DFT results

| compound | symmetry | system | functional | remark | result | lab value |
|---|---|---|---|---|---|---|
| Bi3SbS2Te4 | Cm | - | rev-vdW-DF2 | - | volume 31.3 Å³/atom | - |
| B2 FeRh (110) surface | - | 12.6 Å thin film | DFT (PBEsol) | doubtful | density of states within about 0.2 eV of the Fermi level 0.862 states/eV per atom | - |
| CoSi2 | - | (110) surface slab, about 9 Å thick, with titanium in place of the outermost silicon | DFT (PBEsol) | - | density of states within about 0.2 eV of the Fermi level 0.637 states/eV per atom; spin polarisation near the Fermi level 1.07 %; largest spin moment on one atom 0.058 μB | - |
| zinc blende ZnO | - | - | PW91 | - | calculated smallest direct gap 0.644 eV | band gap 3.27 eV (zinc blende) |